Calculated properties

interstitial hydrogen near the interface between HfO<sub>2</sub> and Ge(001), 1.2 Å into the Ge from interface 2, the lower (001) face of Ge against HfO2, bonded to 1 O at charge +1, bonded to 1 O at charge -1 by DFT-r2SCAN (remark: one site in one model; a metastable level in HSE06; includes a wider rearrangement of the stack; the H stays a proton, with its electrons on the stack's own atoms; its depth differs with its charge; the same calculation in HSE06 missed its lab check) => energy of the 0/-1 charge transition level above the valence-band maximum of germanium 0.17 eV
a Ge vacancy near the interface of Al2O3 on Ge(001), 7.6 Å into the Ge from interface 1, the upper (001) face of Ge against Al2O3, at a site bonded to 4 Ge by DFT-r2SCAN (remark: one site in one model; one charge is only metastable; includes a wider rearrangement of the stack; a nearby site is lower; a lower state of another sort isn't counted; not converged with the cell's size; the same calculation in HSE06 missed its lab check) => energy of the -3/-4 charge transition level above the valence-band maximum of germanium 0.72 eV